Computed values

compound & symmetry & system & theory & 343 nm extinction ratio as a wire-grid polarizer [dB] & WGP transmittance at 343 nm [%] \\
\hline
C3Nb2Ta & No. 12 & gap: HSE06, wavelength: 343, period: 94, width: 28, height: 141 & Meep, on r2SCAN & 28.8 & 66 \\